Within GLLB-SC, LiC (Immm) (biaxial ε∥ = -0.75%, (100) plane) (remark: doubtful) is found to have an electron effective mass of 0.77 electron masses.
cubic ZrOS was studied in revPBE, where its electron effective mass equals 0.97 electron masses.
Sn2CuAg5 (P21/m) was studied in PET-OMat-S (machine-learned potential), where its volume equals 19 Å³ per atom.
Within DFT (PBEsol), AlGa2As3 (Imm2) (biaxial ε∥ = +2%, (001) plane) is found to have a volume of 23 Å³ per atom.